Calculated properties

At the RPBE level, Zn substituting for Al at the Σ5 (310)[001] symmetric tilt grain boundary in CsCl-type RuAl (one solute atom per 0.84 nm²) (remark: not checked against measurements) shows a solute segregation energy to the energetically preferred site from a substitutional site in bulk RuAl (negative if bound) of -0.70 eV.